DFT results

AM05 predicts that La2YAl3O9 (lanthanum yttrium aluminum oxide) in P-3m1 has an effective mass of electrons of 0.51 m0.
rVV10 predicts that ordered Sn0.5Ge0.5S0.25Se0.75 in Pm has an effective mass of electrons of 0.36 m0.
PBE predicts that Mg2SnTiO6 (magnesium tin titanium oxide) in P4/mmm has an effective mass of electrons of 0.28 m0.
PBE gives a nanosheet of ordered SnS1.8Se0.2 (biaxial strain ε∥ = +2%) (remark: doubtful) an effective mass of electrons of 0.38 m0.
PBEsol gives KZnAs (potassium zinc arsenide) in P63/mmc an effective mass of electrons of 0.05 m0.
PBEsol gives ordered CsTlBr1.5Cl1.5 in Fmm2 (+0.8% [010] uniaxial strain) an effective mass of electrons of 0.23 m0.
PBEsol+D3 gives ordered Mg0.25Zn0.75O in Pm ((010)-plane biaxial strain: +0.75%) an effective mass of electrons of 0.20 m0.
PBE gives fluorite cadmium fluoride (at 4 GPa) an effective mass of electrons of 0.38 m0. When CdF2 (Fm-3m) at ambient pressure is measured, the electron mass is 0.4 m_e.
LDA predicts that orthorhombic lithium gallium selenide has an effective mass of electrons of 0.24 m0.
PBE+D3(BJ) predicts that ordered Cd0.5Zn0.5S in Pm ((001)-plane biaxial strain: +1.5%) has an effective mass of electrons of 0.15 m0.
PBE predicts that MgLaLuO4 (magnesium lanthanum lutetium oxide) in I4mm has an effective mass of electrons of 0.57 m0.
vdW-DF predicts that Al4S3Se3 in P2/m (remark: doubtful) has an effective mass of electrons of 0.32 m0.
r2SCAN+rVV10 gives ordered Mg0.6Zn0.4O in R-3m (at 8 GPa) an effective mass of electrons of 0.38 m0.
PBEsol+D3(BJ) predicts that Li6NBr3 in I4/m (remark: doubtful) has an effective mass of electrons of 0.43 m0.
LDA predicts that MgAu2SiS4 in Pmn21 has an effective mass of electrons of 0.47 m0.
LDA predicts that LuBiSc2O6 (lutetium bismuth scandium oxide) in P4/mmm (in the LuBiAl2O6 lattice) has an effective mass of electrons of 0.71 m0.
PBEsol predicts that BaPbTi2O6 (barium lead titanium oxide) in Pmm2 (+1% [001] uniaxial strain) (remark: doubtful) has an effective mass of electrons of 0.69 m0.
r2SCAN gives Ga4TeSe2S in P3m1 an effective mass of electrons of 0.15 m0.
MS2 gives BaSrTi2O6 in P4/mmm an effective mass of electrons of 0.61 m0.
LAK predicts that ordered AlP0.2As0.8 in I-4m2 (in the Ga5PAs4 lattice) (remark: doubtful) has an effective mass of electrons of 0.38 m0.
PBE+D3(BJ) predicts that B2NP in P-6m2 (at 2 GPa) has an effective mass of electrons of 0.10 m0.
PBE predicts that ordered Ga0.25Al0.75N in Pm has an effective mass of electrons of 0.27 m0.
r2SCAN predicts that CrO in P42/mmc (-0.8% biaxial strain in the (001) plane) has an effective mass of electrons of 0.92 m0.
PBE+D3(BJ) gives ordered Ga0.625Al0.375S in P3m1 an effective mass of electrons of 0.67 m0.